Calculated properties

## LiK2BiCl6 (R3)
LDA results
calculated VBM–CBM gap: 3.63 eV

## AgNi₂Ga (P4/mmm, #123), on the lattice of PdNi2Ga
r2SCAN results
calculated VBM–CBM gap: 0.00 eV

## Sr₂CdAu (Amm2, #38)
HSEsol results
calculated VBM–CBM gap: 0.00 eV

## HfWS₂Te₂ (P3m1, #156)
HSE06 results
calculated VBM–CBM gap: 0.00 eV

## TiSiC₂ (P6₃mc, #186), -4.5% biaxial strain in the (10-10) plane, other dimensions held
r2SCAN results
calculated VBM–CBM gap: 1.10 eV

## Sc2ZrPdPt2 (C2/c), -1% biaxial strain in the (001) plane
r2SCAN+SOC results
calculated VBM–CBM gap: 0.00 eV

## diphosphorus trisulfide (P₂S₃) (Pnma, #62)
DSH results
calculated VBM–CBM gap: 1.36 eV

## ordered Ga₀.₅Al₀.₅Te₀.₅S₀.₅ (P3m1, #156), -2.4% biaxial strain in the (0001) plane
r2SCAN+D3(BJ) results
remark: doubtful: two programs disagree under rev-vdW-DF2
calculated VBM–CBM gap: 0.74 eV

## NaCl-type gallium(III) nitride
GLLB-SC results
calculated VBM–CBM gap: 1.82 eV
expt.: GaN (adamantine): band gap = 3.4 eV (300 K)

## TiPd₄ (I4/m, #87), on the lattice of CrPd4
HSE06 results
calculated VBM–CBM gap: 0.00 eV

## iron platinum (FePt) (P4/mmm, #123), on the lattice of TaPt
HSE06 results
calculated VBM–CBM gap: 0.00 eV

## InAlP2 (P3m1), +1.5% biaxial strain in the (0001) plane
HSE06 results
calculated VBM–CBM gap: 2.26 eV
expt.: Al0.5In0.5P (alloy, F-43m): smallest direct gap = 2.61 eV (film, 6e+17 carriers per cm³, p-type cladding layer in laser structure, photoreflectance)

## andalusite (Al₂SiO₅)
HSE06 results
calculated VBM–CBM gap: 6.83 eV
expt.: band gap = 9.2 eV (andalusite, 300 K, normal-incidence specular reflectance)

## merenskyite (palladium ditelluride), +2% uniaxial strain along [11-20]
HSE06 results
calculated VBM–CBM gap: 0.00 eV
expt.: unstrained PdTe2 (C6, P-3m1): band gap = 0 eV (a metal, no gap)

## Ni₈AgAu (P2/m, #10)
HSEsol results
remark: doubtful: the cell isn't fully relaxed
calculated VBM–CBM gap: 0.00 eV

## Bi₃AsTe₆ (R3m, #160)
HSE06+D3(BJ) results
calculated VBM–CBM gap: 0.61 eV

## CsMgZn₃As₃ (Pmm2, #25)
LDA results
remark: doubtful: the gap is so narrow that the bands may be crossed or inverted
calculated VBM–CBM gap: 0.11 eV

## Al₂WO₆ (P3̄1m, #162), at 2.5 GPa
PBEsol results
calculated VBM–CBM gap: 2.46 eV

## ordered Hf₀.₅Zr₀.₅Pd (Pmmm, #47), on the lattice of HfZrAu2
HSE06 results
calculated VBM–CBM gap: 0.00 eV

## ordered In₀.₂₅Ga₀.₂₅Al₀.₅P (Cm, #8), -3% biaxial strain in the (001) plane
PBE0 results
calculated VBM–CBM gap: 2.56 eV

## In4Ga2P3As3 (P3m1)
PBEsol results
calculated VBM–CBM gap: 0.00 eV

## KLi₄CuO₂Se (P4/mmm, #123)
HSE06 results
calculated VBM–CBM gap: 2.77 eV

## alpha-Bi₂SeO₅
r2SCAN+D3(BJ) results
calculated VBM–CBM gap: 3.39 eV

## HfZrSnS₆ (R3, #146), at 1 GPa
DSH results
calculated VBM–CBM gap: 1.40 eV